DFT results

r2SCAN+rVV10 run on RuCp2 on bare Pd(111), coverage 0.95 per nm², intact (remark: this method missed its lab check; partly dissociated, with a bond stretched by over 18%) finished: E_ads (negative for stable adsorption) = -1.74 eV
r2SCAN+rVV10//rev-vdW-DF2 run on SiH3Cl on the PF3-modified NiSi2(111) slab (silicon termination, initial PF3 surface density 1.7 per nm²), 1.15 nm² cell (remark: the same calculation in rev-vdW-DF2 missed its lab check on clean surfaces) finished: adsorption energy (negative values indicate binding) = -0.30 eV, change in adsorption energy relative to the clean surface (positive = weaker binding) = 0.00 eV
r2SCAN+rVV10 run on Cl2 adsorbed on amine-functionalized monoclinic HfO2(001) with bridging NH2 and bridging OH at 3.8 and 3.8 per nm², respectively, coverage 0.95 per nm², intact (remark: not checked against measurements; the surface is metastable, as it has a lower form; at best metastable, as a reacted form is lower in r2SCAN+rVV10; a bond of the surface opens) finished: E_ads (negative for stable adsorption) = -0.64 eV
RPBE-D3//r2SCAN+rVV10 run on MoCl5/wz-ZnO(10-10) (clean), coverage 0.75 per nm², intact (remark: not checked against measurements; a bond of the surface opens) finished: E_ads (negative for stable adsorption) = -3.38 eV
r2SCAN+rVV10//rev-vdW-DF2 run on RuO4 on Ru/Si-terminated RuSi(110) (CsCl type) with 4.1 I/nm² precoverage, 0.97 nm² cell (remark: the same calculation in rev-vdW-DF2 missed its lab check on clean surfaces; the surface itself rearranges; the layer rearranges into a higher form than its reference, and a lower one may exist) finished: adsorption energy (negative values indicate binding) = -4.43 eV, change in adsorption energy relative to the clean surface (positive = weaker binding) = 1.01 eV
optB88-vdW//rev-vdW-DF2 run on F-precovered Ir(211) (12.8 F per nm²) with adsorbed H2O, 1.09 nm² cell (remark: the same calculation in rev-vdW-DF2 missed its lab check on clean surfaces; the layer rearranges into a higher form than its reference, and a lower one may exist) finished: adsorption energy (negative values indicate binding) = -1.40 eV, change in adsorption energy relative to the clean surface (positive = weaker binding) = -0.69 eV
ωB97M-V//r2SCAN+rVV10 run on C2H5SH adsorbed on the clean GaSb(110) surface, coverage 0.63 per nm², intact (remark: the same calculation in r2SCAN+rVV10 missed its lab check) finished: E_ads (negative for stable adsorption) = -0.99 eV
RPBE//rev-vdW-DF2 run on Al(C2H5)3 adsorbed on Al-terminated Al3Ti(110) precovered with 5.0 C2H5 per nm², 1.4 nm² cell (remark: the same calculation in rev-vdW-DF2 missed its lab check on clean surfaces; it may split as it lands) finished: adsorption energy (negative values indicate binding) = 0.30 eV
vdW-DF2 run on RuCpEt(CO)2 adsorbed on bare Cu(111), coverage 1.14 per nm², intact (remark: the same calculation in r2SCAN+rVV10 missed its lab check) finished: E_ads (negative for stable adsorption) = -0.51 eV
r2SCAN+rVV10//rev-vdW-DF2 run on SiH2I2 adsorbed on Si-terminated tetragonal MoSi2(112) precovered with 2.4 (CH3)3CN per nm², 1.65 nm² cell (remark: the same calculation in rev-vdW-DF2 missed its lab check on clean surfaces) finished: adsorption energy (negative values indicate binding) = -0.43 eV
r2SCAN+rVV10//rev-vdW-DF2 run on Ru(acac)2(CO)2 adsorbed on Ru(0001) precovered with 7.5 O per nm², 1.59 nm² cell, acac: acetylacetonate (remark: the same calculation in rev-vdW-DF2 missed its lab check on clean surfaces) finished: adsorption energy (negative values indicate binding) = -2.68 eV, change in adsorption energy relative to the clean surface (positive = weaker binding) = 1.02 eV
r2SCAN+rVV10//rev-vdW-DF2 run on AlH(CH3)2 adsorbed on Al-terminated RuAl(100) precovered with 3.1 (Cp) per nm², 1.61 nm² cell (remark: the same calculation in rev-vdW-DF2 missed its lab check on clean surfaces; an adsorbed state may be short-lived) finished: adsorption energy (negative values indicate binding) = -1.14 eV